We ran r²SCAN+rVV10 on a free-standing (101) film of 5 cation layers cut from tetragonal (P42/nmc) Hf0.5Zr0.5O2 (indexed on a 3.6 × 3.6 × 5.2 Å cell, Hf and Zr in alternate planes, with 4 HF taken up on each face per 45 Å² cell) (remark: not checked against measurements; it may have no barrier to the lower form; sensitive to the arrangement of H; only metastable) and found that its mean bond length of F bound to 1 cation (at the face with the lower vacuum level) is 1.98 Å, its mean Bader charge of F bound to 1 cation (at the face with the lower vacuum level) is -0.73 e, its average metal–fluorine bond distance for F bonded to 2 cations on the side with the lower vacuum level is 2.20 Å, its average Bader charge of F bonded to 2 cations at the surface with the lower vacuum level is -0.78 e, its average metal–oxygen bond distance for O bonded to 3 cations on the side with the lower vacuum level is 2.07 Å and its average Bader charge of O bonded to 3 cations at the surface with the lower vacuum level is -1.29 e.

When a slab model of the tetragonal ZrO<sub>2</sub> (112) surface (P42/nmc, free-standing, 8 cation layers) (indexed on a 3.6 × 3.6 × 5.2 Å cell, with 1 × (O replaced by 2 F) on each face per 37 Å² cell) is calculated with r²SCAN+rVV10 (remark: not checked against measurements; it may have no barrier to the lower form; only metastable), the avg. bond length of surface F (bound to 1 cation) is 1.94 Å, the average Bader charge of surface F bonded to 1 cation is -0.72 e, the average metal–oxygen bond distance for surface O bonded to 3 cations is 2.11 Å and the avg. Bader charge of surface O (CN = 3) is -1.30 e.